Computed values

## O vacancy with added H near the interface of monoclinic HfO2(001) on amorphous SiO2, 0.8 Å from interface 2, on the monoclinic HfO2 side
TASK results
remark: one site in one model; the same calculation in HSE06 missed its lab check
Fermi level above the monoclinic HfO2 VBM at which charge states +1 and 0 have equal formation energy: 4.62 eV